Ta4N3 in I4/mmm, Sb on N's site, vacancy-ordered rock-salt structure, the lowest of the inequivalent sites by r²SCAN → Bader charge on Sb -1.12 e, magnetic moment on the Sb atom 0 μB, V_rel 22.1 Å^3, minimum Sb-Ta distance 2.51 angstrom, minimum Sb-N distance 3.08 angstrom
Ir in Fm-3m, No. 225, antimony diffusion via vacancies, substitutional on the Ir site, paired with V_Ir by r²SCAN → Bader charge on Sb in the most stable configuration 0.97 e, μ(Sb) in the lowest-energy state 0 μB, defect relaxation volume in the ground state -0.2 Å^3, shortest Sb-Ir distance in the lowest-energy state 2.68 angstrom
Sb_Ta substitutional defect in amorphous Ta4N, sample mean, one value per site by r²SCAN (remark: a learned potential made the glass) → Bader charge on the Sb atom -0.78 e, Bader volume of Sb 22.7 Å^3, magnetic moment on Sb 0 μB, first-neighbour distance of the Sb atom 2.60 angstrom
hydroxyl-terminated α-Al2O3(0001) at a bridging OH coverage of 15.3 nm⁻², Sb atom (in C4H10O2Sb; bonded to 2 O, and to O of the surface) of the adsorbed product of the step O-H* + Sb(OEt)3 → O-Sb(OEt)2* + EtOH, adsorbed at an areal density of 0.73/nm² by r²SCAN on r²SCAN+rVV10 geometries (remark: the product may have lower forms; less sure, as electrons probably drifted into a level that the hole pulls down) → final-state partial charge on Sb from Bader analysis, including the charge of the core hole 2.29 e, core-hole-induced increase in the adsorbate's Bader electron count (overestimates CT) 0.31